Computed values

At the HSE06 ΔSCF on r2SCAN+rVV10 geometries level, an N atom (bonded to 2 C and Si, and to Zn of the surface) of intact adsorbed SiMe3(NMe2) on hydroxylated wz-ZnO(0001) (5.6 μ-OH nm⁻²) (coverage 0.92 × 10¹⁴ cm⁻²) (remark: its lab check passed, but had no case like this; the slab has an unscreened polarization field; the slab's own field lowers the top's lines by roughly 0.2 eV against the substrate's; a bond of the surface opens) shows a core-level N 1s binding energy (from the vacuum level of the adsorbate-free surface, calibrated to one measured line) of 403.10 eV.
At the PBEsol ΔSCF on r2SCAN+rVV10 geometries level, a surface N atom (bonded to 3 Si; 2.0 Å below the adsorbate-free surface's top heavy atom) beside reacted GaMe3 (split into CH3Ga (on N) and 2 × CH3 (on Si)) on β-Si3N4 (10-10) surface without adsorbates (coverage 0.76 × 10¹⁴ cm⁻²) (remark: its lab check passed, but had no case like this; other products may be lower) shows a core-level N 1s binding energy (from the vacuum level of the adsorbate-free surface, calibrated to one measured line) of 403.51 eV and a core-level N 1s binding-energy shift (relative to the substrate's own line) of -0.15 eV.
At the r2SCAN ΔSCF on r2SCAN+rVV10 geometries level, an N atom (bonded to 2 C and Zr, and to Al of the surface; one of 2 alike) of intact adsorbed ZrCp(NMe2)3 on bare Al(111) (coverage 0.91 per nm²) (remark: its lab check passed, but had no case like this; partly dissociated, with a bond stretched by over 18%) shows a core-level N 1s binding energy (from the Fermi level, calibrated to one measured line) of 398.60 eV.
At the HSE06 ΔSCF on r2SCAN+rVV10 geometries level, an N atom (in H5N2Si; bonded to H, N and Si) of the adsorbed product of the step O-SiH3* + N2H4 → O-SiH2(NHNH2)* + H2 (earlier: SiH3(NiPr2) binds at O-H and loses NiPr2 as HNiPr2) on α-cristobalite SiO2(101) with 4.9 single silanols per nm² (coverage 0.61 per nm²) (remark: its lab check passed, but had no case like this; the product may have lower forms) shows a core-level N 1s binding energy (from the vacuum level of the adsorbate-free surface, calibrated to one measured line) of 405.36 eV.
At the r2SCAN ΔSCF on r2SCAN+rVV10 geometries level, a surface N atom (bonded to 3 Al, and to Si of the adsorbate; 0.1 Å above the adsorbate-free surface's top heavy atom) beside intact adsorbed SiH2I2 on bare AlN(10-10) surface (coverage 1.08 × 10¹⁴ cm⁻²) (remark: its lab check passed, but had no case like this; at best metastable, as a reacted form is lower) shows a core-level N 1s binding energy (from the vacuum level of the adsorbate-free surface, calibrated to one measured line) of 402.14 eV, a core-level N 1s binding-energy shift (relative to the substrate's own line) of 1.03 eV, an initial-state part of the N 1s shift (relative to the substrate's own line) of 0.95 eV and a final-state (screening) part of the N 1s shift (relative to the substrate's own line) of 0.08 eV.
At the PBEsol ΔSCF on r2SCAN+rVV10 geometries level, an N atom (bonded to 2 C and Hf; one of 2 alike) of intact adsorbed Hf(NEtMe)4 on TiSi2(001) (Strukturbericht C54, clean surface) (coverage 0.64 × 10¹⁴ cm⁻²) (remark: its lab check passed, but had no case like this; the thin slab distorts; the surface is metastable, as it has a lower form; the hole is probably overscreened in this small cell; a charge-transfer final state, so the main line may lie higher) shows a core-level N 1s binding energy (from the Fermi level, calibrated to one measured line) of 398.39 eV.
At the r2SCAN ΔSCF on r2SCAN+rVV10 geometries level, an N atom (bonded to 2 C and Si; one of 3 alike) of intact adsorbed SiH(NMe2)3 on clean Co(0001) surface (coverage 1.19 × 10¹⁴ cm⁻²) (remark: its lab check passed, but had no case like this; at best metastable, as a reacted form is lower; the hole is probably overscreened in this small cell) shows a core-level N 1s binding energy (from the Fermi level, calibrated to one measured line) of 398.90 eV.
According to PBEsol ΔSCF on r2SCAN+rVV10 geometries, an N atom (bonded to 2 C and Si, and to Si of the surface) of intact adsorbed SiH3(NMe2) on clean NiSi(010) (Pnma setting, b the shortest axis) (coverage 0.89 × 10¹⁴ cm⁻²) (remark: its lab check passed, but had no case like this; the thin slab distorts; the surface is metastable, as it has a lower form) has a core-level N 1s binding energy (from the Fermi level, calibrated to one measured line) of 400.20 eV.
According to PBEsol ΔSCF on r2SCAN+rVV10 geometries, an N atom (in C16H40N4Ta; bonded to H, 2 C and Ta; donating an H bond to O) of reacted Ta(NtBu)(NEt2)3 (turned into C16H40N4Ta (with H from the slab, on O)) on hydroxylated monoclinic HfO2(-111), with 2.3 terminal OH and 2.3 bridging OH per nm² (coverage 0.57 per nm²) (remark: its lab check passed, but had no case like this; other products may be lower) has a core-level N 1s binding energy (from the vacuum level of the adsorbate-free surface, calibrated to one measured line) of 404.47 eV.
At the PBEsol ΔSCF on r2SCAN+rVV10 geometries level, an N atom (in C6H14N; bonded to 2 C, and to 2 Mo of the surface) of the adsorbed product of the step SiH3(NiPr2) → SiH3* + NiPr2* on Mo(110) surface with a 1/2 ML (2×1) oxygen overlayer in threefold sites (coverage 0.89 × 10¹⁴ cm⁻²) (remark: its lab check passed, but had no case like this; the product may have lower forms) shows a core-level N 1s binding energy (from the Fermi level, calibrated to one measured line) of 397.99 eV.
At the PBEsol ΔSCF on r2SCAN+rVV10 geometries level, an N atom (bonded to 2 C and Hf, and to Ir of the surface; one of 2 alike) of intact adsorbed HfCp(NMe2)3 on bare Ir(111) (coverage 0.98 per nm²) (remark: its lab check passed, but had no case like this; partly dissociated, with a bond stretched by over 18%) shows a core-level N 1s binding energy (from the Fermi level, calibrated to one measured line) of 398.41 eV.
At the PBEsol ΔSCF on r2SCAN+rVV10 geometries level, an N atom (bonded to 2 C and Si, and to La of the surface) of intact adsorbed SiMe3(NMe2) on pristine hexagonal La2O3(0001) (coverage 0.83 × 10¹⁴ cm⁻²) (remark: its lab check passed, but had no case like this; a little less sure, as it converged slowly) shows a core-level N 1s binding energy (from the vacuum level of the adsorbate-free surface, calibrated to one measured line) of 403.64 eV.
According to PBEsol ΔSCF on r2SCAN+rVV10 geometries, an N atom (bonded to 3 C; one of 2 alike) of intact adsorbed 1,3-dimethylimidazol-2-ylidene on hydroxylated anatase TiO2(001), with 4.7 terminal OH per nm² (coverage 0.78 per nm²) (remark: the real surface's full reconstruction is left out; at best metastable, as a reacted form is lower) has a core-level N 1s binding energy (from the vacuum level of the adsorbate-free surface, calibrated to one measured line) of 406.46 eV.
At the PBEsol ΔSCF on r2SCAN+rVV10 geometries level, an N atom (in H3N2; bonded to H and N, and to Ga of the surface) of the adsorbed product of the step N2H4 → NHNH2* + H* (N2H4 dissociates at a bond to H) on bare GaN(10-10) surface (coverage 1.01 × 10¹⁴ cm⁻²) (remark: its lab check passed, but had no case like this; the product may have lower forms) shows a core-level N 1s binding energy (from the vacuum level of the adsorbate-free surface, calibrated to one measured line) of 403.84 eV and a core-level N 1s binding-energy shift (relative to the substrate's own line) of 1.76 eV.
At the PBEsol ΔSCF on r2SCAN+rVV10 geometries level, an N atom (bonded to 2 H and C, and to Zn of the surface; donating an H bond to S) of intact adsorbed aniline on bare zinc-blende ZnS(110) (coverage 0.82 × 10¹⁴ cm⁻²) (remark: its lab check passed, but had no case like this) shows a core-level N 1s binding energy (from the vacuum level of the adsorbate-free surface, calibrated to one measured line) of 405.60 eV.
At the r2SCAN ΔSCF on r2SCAN+rVV10 geometries level, an N atom (bonded to 2 C and Hf, and to Si of the surface) of intact adsorbed Hf(NMe2)4 on Si0.5Ge0.5(100) with Si–OH and Ge–H on every dimer, alternating sides along the dimer row (coverage 0.82 × 10¹⁴ cm⁻²) (remark: its lab check passed, but had no case like this; one random arrangement of the alloy; at best metastable, as a reacted form is lower) shows a core-level N 1s binding energy (from the vacuum level of the adsorbate-free surface, calibrated to one measured line) of 403.49 eV.
At the r2SCAN ΔSCF on r2SCAN+rVV10 geometries level, an N atom (in H3N2; bonded to 2 H and N, and to Cu of the surface) of the adsorbed product of the step N2H4 → NHNH2* + H* (N2H4 dissociates at a bond to H) on clean Cu(111) surface (coverage 1.14 × 10¹⁴ cm⁻²) (remark: the product may have lower forms) shows a core-level N 1s binding energy (from the Fermi level, calibrated to one measured line) of 400.22 eV.
According to r2SCAN ΔSCF on r2SCAN+rVV10 geometries, an N atom (bonded to H, C and Si, and to Ga of the surface) of intact adsorbed SiH2(NHtBu)2 on amorphous InGaZnO4 with 6.9 OH per nm² (coverage 0.43 per nm²) (remark: its lab check passed, but had no case like this; one small patch, and a learned potential made the glass; the surface is metastable, as it has a lower form; a bond of the surface opens) has a core-level N 1s binding energy (from the vacuum level of the adsorbate-free surface, calibrated to one measured line) of 403.64 eV.
According to r2SCAN ΔSCF on r2SCAN+rVV10 geometries, an N atom (bonded to 2 H and C, and to Ru of the surface) of intact adsorbed MeNH2 on Ru(0001), with a full layer of H in fcc hollows (coverage 0.99 per nm²) (remark: its lab check passed, but had no case like this) has a core-level N 1s binding energy (from the Fermi level, calibrated to one measured line) of 399.61 eV.
According to r2SCAN ΔSCF on r2SCAN+rVV10 geometries, an N atom (bonded to 2 C and Hf) of intact adsorbed HfCp(NMe2)3 on bare Ta(110) (coverage 0.81 per nm²) (remark: its lab check passed, but had no case like this; partly dissociated, with a bond stretched by over 18%; the hole is probably overscreened in this small cell; a charge-transfer final state, so the main line may lie higher) has a core-level N 1s binding energy (from the Fermi level, calibrated to one measured line) of 398.24 eV.
At the HSE06 ΔSCF on r2SCAN+rVV10 geometries level, an N atom (in C4H12N2Si; bonded to 2 C and Si, and to Ga of the surface) of reacted SiH(NMe2)3 (split into C4H12N2Si (on Ga and O), H (on Ga) and C2H6N (on Ga)) on β-Ga2O3 (010) surface without adsorbates (coverage 0.73 × 10¹⁴ cm⁻²) (remark: its lab check passed, but had no case like this; the surface is metastable, as it has a lower form; other products may be lower) shows a core-level N 1s binding energy (from the vacuum level of the adsorbate-free surface, calibrated to one measured line) of 405.67 eV.
According to PBEsol ΔSCF on r2SCAN+rVV10 geometries, an N atom (bonded to 2 C and Ti; one of 2 alike) of intact adsorbed Ti(NMe2)4 on bare Ge(100), with buckled dimers (p(2×2)) (coverage 0.78 per nm²) (remark: its lab check passed, but had no case like this; less sure, as electrons probably drifted into a level that the hole pulls down) has a core-level N 1s binding energy (from the vacuum level of the adsorbate-free surface, calibrated to one measured line) of 403.08 eV.
According to PBEsol ΔSCF on r2SCAN+rVV10 geometries, an N atom (in C6H18N3Ti; bonded to 2 C and Ti) of the adsorbed product of the step O-H* + Ti(NMe2)4 → O-Ti(NMe2)3* + HNMe2 on hydroxylated bixbyite In2O3(111), with 3.4 bridging OH per nm² (coverage 0.56 per nm²) (remark: its lab check passed, but had no case like this; the product may have lower forms) has a core-level N 1s binding energy (from the vacuum level of the adsorbate-free surface, calibrated to one measured line) of 402.72 eV.
At the PBEsol ΔSCF on r2SCAN+rVV10 geometries level, an N atom (in C6H18N3Ti; bonded to 2 C and Ti) of the adsorbed product of the step Ti(NMe2)4 → Ti(NMe2)3* + NMe2* on clean Pt(111) surface (coverage 0.94 × 10¹⁴ cm⁻²) (remark: its lab check passed, but had no case like this; the program warned about the relaxation's electronic state; the product may have lower forms) shows a core-level N 1s binding energy (from the Fermi level, calibrated to one measured line) of 397.89 eV.
At the PBEsol ΔSCF on HSE06 geometries level, an added N atom (bonded to 1 Ga at 1.87 Å, 1 Al at 1.98 Å and 2 In at 2.09 to 2.20 Å; 0.6 Å into the amorphous InGaZnO4 from the interface) at an O vacancy with 2 N in place of 2 O beside it (charge +2; 0.8 Å into the amorphous InGaZnO4 from the interface) in a stack of amorphous Al2O3 on an amorphous InGaZnO4 substrate (remark: atoms' shifts narrowly missed their lab check; one small model of the interface; includes a wider rearrangement of the stack) shows a core-level N 1s binding energy (from the valence band maximum of amorphous InGaZnO4, calibrated to one measured line) of 394.95 eV.
According to r2SCAN ΔSCF on r2SCAN+rVV10 geometries, a surface N atom (bonded to 5 Ta, and to Si of the adsorbate; 0.6 Å below the adsorbate-free surface's top heavy atom) beside intact adsorbed SiH2(NEt2)2 on distorted, bare (100) slab of cubic TaN (coverage 0.65 × 10¹⁴ cm⁻²) (remark: its lab check passed, but had no case like this; the thin slab distorts; the surface is metastable, as it has a lower form; the slab is probably too thin, so it may be 0.4 eV off) has a core-level N 1s binding energy (from the Fermi level, calibrated to one measured line) of 397.95 eV, a core-level N 1s binding-energy shift (relative to the substrate's own line) of -0.47 eV, an initial-state part of the N 1s shift (relative to the substrate's own line) of -0.79 eV and a final-state (screening) part of the N 1s shift (relative to the substrate's own line) of 0.32 eV.
At the HSE06 ΔSCF on r2SCAN+rVV10 geometries level, an N atom (bonded to 2 C and Ta, and to Si of the surface) of intact adsorbed Ta(NMe2)5 on dimerized Si(100) (2×1) with a monolayer of F, one on each dimer atom (coverage 0.85 × 10¹⁴ cm⁻²) (remark: its lab check passed, but had no case like this; at best metastable, as a reacted form is lower) shows a core-level N 1s binding energy (from the vacuum level of the adsorbate-free surface, calibrated to one measured line) of 405.23 eV.
At the r2SCAN ΔSCF on r2SCAN+rVV10 geometries level, an N atom (in C8H21N2Si; bonded to H, C and Si, and to Cu of the surface) of reacted SiH2(NHtBu)2 (split into C8H21N2Si (on Cu and O) and OH (with O from the slab, with no bond to the surface)) on bare Cu2O(111) (coverage 0.81 per nm²) (remark: its lab check passed, but had no case like this; another termination may be more stable; the surface is metastable, as it has a lower form; includes a rearrangement of the slab; other products may be lower) shows a core-level N 1s binding energy (from the vacuum level of the adsorbate-free surface, calibrated to one measured line) of 404.54 eV.
At the PBEsol ΔSCF on r2SCAN+rVV10 geometries level, an N atom (bonded to 3 C, and to Zr of the surface) of intact adsorbed NEt3 on hydroxylated m-ZrO2(-111) at a bridging OH coverage of 4.5 nm⁻² (coverage 0.75 × 10¹⁴ cm⁻²) (remark: its lab check passed, but had no case like this) shows a core-level N 1s binding energy (from the vacuum level of the adsorbate-free surface, calibrated to one measured line) of 404.12 eV.
At the r2SCAN ΔSCF on r2SCAN+rVV10 geometries level, an N atom (in C4H12N2Ti; bonded to 2 C and Ti, and to W of the surface) of the adsorbed product of the step Ti(NMe2)3* → Ti(NMe2)2* + NMe2* (earlier: Ti(NMe2)4 dissociates at its bond to NMe2) on clean W(110) surface (coverage 0.88 × 10¹⁴ cm⁻²) (remark: its lab check passed, but had no case like this; the product may have lower forms) shows a core-level N 1s binding energy (from the Fermi level, calibrated to one measured line) of 398.45 eV.
At the HSE06 ΔSCF on r2SCAN+rVV10 geometries level, an N atom (in NH2; bonded to 2 H, and to In of the surface) of the adsorbed product of the step NH3 → NH2* + H* (NH3 dissociates at a bond to H) on bare InP(110) (coverage 0.68 per nm²) (remark: its lab check passed, but had no case like this; the product may have lower forms) shows a core-level N 1s binding energy (from the vacuum level of the adsorbate-free surface, calibrated to one measured line) of 401.48 eV.
According to r2SCAN ΔSCF on r2SCAN+rVV10 geometries, an N atom (in C12H31MoN4; bonded to 2 C and Mo; accepting an H bond from O) of reacted Mo(NtBu)2(NMe2)2 (turned into C12H31MoN4 (with H from the slab, on O)) on amorphous Al2O3 with 7.2 OH per nm² (coverage 0.45 per nm²) (remark: its lab check passed, but had no case like this; one small patch, and a learned potential made the glass; the surface is metastable, as it has a lower form; other products may be lower) has a core-level N 1s binding energy (from the vacuum level of the adsorbate-free surface, calibrated to one measured line) of 403.38 eV.